According to hybrid DFT (HSE06), Y3Rh2AgIn3 (space group P31m) has a density of states within about 0.4 eV of the Fermi level of 0.497 states/eV per atom.

At the SevenNet-l3i5 (machine-learned potential) level, LaYSbO4I (space group I4/mmm) shows a bulk modulus of 55 GPa.